{"compound": "Mg2AlTaO6", "space_group": "R3, No. 146", "method": "an optimally tuned hybrid with spin-orbit coupling", "computed bandgap energy [eV]": 7.41}
{"compound": "Tl2HfSe3", "space_group": "P2_1/m, No. 11", "method": "PBE", "computed bandgap energy [eV]": 0.69}